Formula  Symmetry  Case  Functional  Volume [Å³/atom]
MoReS$_{2}$Te$_{2}$  Imm2  -0.8% biaxial strain in the (001) plane  SevenNet-0 (machine-learned potential)  22.8
InGaAlSb$_{3}$  P3m1  -  GGA-PBEsol  30.8
SrSO  Imm2  -  GGA-PBEsol  20.4
SrTa$_{2}$As$_{2}$O$_{11}$  Cm  -  PET-MAD-S 1.6 (machine-learned potential)  14.6